Calculated properties

Within TASK, interstitial oxygen near the interface between amorphous Al2O3 and the underlying amorphous InGaZn4O7 (0.6 Å inside amorphous InGaZn4O7 from interface 2, coordinated by 1 In, 1 O and 1 Zn in the 0 charge state and by 1 Al, 2 In and 1 Zn in the -2 state) (remark: one site in one model; the glass itself may hold the carrier; not converged with the cell's size; the same calculation in HSE06 missed its lab check) is found to have a transition level above valence band of amorphous InGaZn4O7 (0/-2) of 0.53 eV. Within HISS, interstitial oxygen near the interface between amorphous HfO2 and the underlying amorphous InGaZn4O7 (2.8 Å into the amorphous InGaZn4O7 from interface 1, bonded to 1 In + 1 O + 1 Zn at charge +1, bonded to 1 Ga + 3 Zn at charge -2) (remark: one site in one model; a metastable level in HSE06; the defect moves or rebonds away from this site; its depth differs with its charge; the same calculation in HSE06 missed its lab check) is found to have a transition level above valence band of amorphous InGaZn4O7 (-1/-2) of 2.29 eV.